DFT results

hexaindium heptasulfide in No. 11
functional: strained cells' levels (r2SCAN, without spin-orbit coupling)
conduction-band deformation potential: 1.5 eV

TlCuHfSe₃ in No. 63, temperature: 600, bands: hse06, carriers: electrons, doping: 19
functional: strained cells' levels (r2SCAN, without spin-orbit coupling)
conduction-band deformation potential: 1.2 eV

Sr₃LuBi₃ in No. 161
functional: strained cells' levels (r2SCAN, without spin-orbit coupling)
conduction-band deformation potential: 2.2 eV

Cu₂SiTe₃ in No. 9, temperature: 600, bands: hse06, carriers: electrons, doping: 19
functional: strained cells' levels (r2SCAN, without spin-orbit coupling)
conduction-band deformation potential: 4.3 eV

Ag₃TaSe₄ in No. 215, temperature: 900, bands: hse06, carriers: electrons, doping: 19
functional: strained cells' levels (r2SCAN, without spin-orbit coupling)
conduction-band deformation potential: 2.7 eV

antimony monophosphide in No. 62, temperature: 600, bands: hse06, carriers: electrons, doping: 19
functional: strained cells' levels (r2SCAN, without spin-orbit coupling)
conduction-band deformation potential: 6.6 eV

AgAuSiSe3 in Cc
functional: strained cells' levels (r2SCAN, without spin-orbit coupling)
conduction-band deformation potential: 3.0 eV

Mo₄SiO₈ in No. 216, temperature: 900, bands: hse06, carriers: electrons, doping: 19
functional: strained cells' levels (r2SCAN, without spin-orbit coupling)
conduction-band deformation potential: 1.1 eV

TlAgCd2Te4 in Pmn21, temperature: 300, bands: hse06, carriers: electrons, doping: 19
functional: strained cells' levels (r2SCAN, without spin-orbit coupling)
conduction-band deformation potential: 4.8 eV

KBaBiUO₇ in No. 74, temperature: 900, bands: hse06, carriers: electrons, doping: 19
functional: strained cells' levels (r2SCAN, without spin-orbit coupling)
conduction-band deformation potential: 3.4 eV

La₃Au₃Sb₄ in No. 220, temperature: 300, bands: hse06, carriers: electrons, doping: 19
functional: strained cells' levels (r2SCAN, without spin-orbit coupling)
conduction-band deformation potential: 1.2 eV

Cu₂Ga₂Se₃S in No. 5
functional: strained cells' levels (r2SCAN, without spin-orbit coupling)
conduction-band deformation potential: 6.7 eV

Se2S in P21/c, temperature: 900, bands: hse06, carriers: electrons, doping: 19
functional: strained cells' levels (r2SCAN, without spin-orbit coupling)
conduction-band deformation potential: 2.6 eV

Sc3InO6 in R3, temperature: 900, bands: hse06, carriers: electrons, doping: 19
functional: strained cells' levels (r2SCAN, without spin-orbit coupling)
conduction-band deformation potential: 4.2 eV

HgZn3Sb8 in P21, temperature: 600, bands: hse06, carriers: electrons, doping: 19
functional: strained cells' levels (r2SCAN, without spin-orbit coupling)
conduction-band deformation potential: 1.8 eV

high-pressure δ-divanadium pentoxide, temperature: 900, bands: hse06, carriers: electrons, doping: 19
functional: strained cells' levels (r2SCAN, without spin-orbit coupling)
conduction-band deformation potential: 1.0 eV